DFT results

Task: estimate the MACE-MPA-0 (machine-learned potential) result for NiCoRu [C2/m, monoclinic] (+1.5% strain applied along the [010] axis).
Answer: strain energy per atom 2.036 meV atom⁻¹ and tension-positive uniaxial stress 3.539 GPa

Task: estimate the PBE result for CrFe2Al [Fm-3m] (remark: doubtful: the cell isn't fully relaxed).
Answer: enthalpy of formation -0.15 eV/atom